Computed values

With r2SCAN+rVV10, we obtain for monolayer MoS2 with 8.6 S per nm² replaced by Cl (1.40 nm^2 surface supercell) (remark: a rebuilt layer, which a real surface needn't reach; from a provisional projection) an initial-state average ICOHP of the back bonds to S left unbroken, for surface Mo that gains 2 added Cl neighbors of -3.46 eV and a mean ICOHP per intact Mo–S back bond in the modified surface, surface Mo carrying 2 added Cl of -3.45 eV.